DFT results

We ran GGA-PBE on the (110) face of CsTlClI [P4mm] (slab thickness = 14.1 Å) and found that its theoretical energy band gap is 3.04 eV.
We ran r²SCAN on a neutral phosphorus-on-boron antisite defect in GaBPAs [P3m1] (36-atom cell, μ_i = μ_i(pure element)) and found that its defect formation energy is 1.09 eV.
When a two-dimensional crystal of gamma-diindium trisulfide (layer count 1) is calculated with PET-OMAD-S+D3(BJ) (machine-learned potential), the cleaving energy is 0.53 J m⁻².
When In₃AlAs₃Sb [Amm2] is calculated with PET-MAD-S 1.6 (machine-learned potential), the mean atomic volume is 28.6 Å³/atom.
We ran GGA-PBEsol on a (111) film of Ag3Zn (about 9 Å thick) and found that its work function Φ is 4.71 eV.
When TaNbCN [P3m1] is calculated with GGA-PBEsol, the electronic DOS in a window of about ±0.4 eV centered on the Fermi energy is 0.493 states/eV per atom.
We ran HSE on a neutral tungsten-site vacancy in WMoSSe₃ [P3m1] (supercell size: 24 atoms) (remark: doubtful: the moment doesn't fit the electron count, so bands are partly filled on this k-mesh) and found that its theoretical HOMO-LUMO gap is 0.000 eV, its net μ_spin per cell is 1.5 μ_B and its maximum local spin moment is 0.125 μ_B.
When the (010) face of FeB-type YNi (slab thickness = 8.1 Å) is calculated with r²SCAN, the work function Φ is 3.42 eV.
When the (001) face of TaP₄ [C2/c] (slab thickness = 8.3 Å) is calculated with GGA-PBE, the theoretical energy band gap is 0.00 eV.
When the (0001) face of Au₂Ag [P3̄m1] (slab thickness = 21.1 Å) is calculated with PBEsol+D3(BJ), the work function Φ is 5.12 eV.
When a two-dimensional crystal of Mo₃Se₄S₂ is calculated with r2SCAN+rVV10, the EA is 4.11 eV.
We ran DFT-LDA on nitrogen on the carbon site (site 5 of 5) in Al₄HfZrC₅ [Cm] (site fraction 1/15) (remark: doubtful: it includes the strain energy of another functional's geometry) and found that its substitutional energy is -2.58 eV.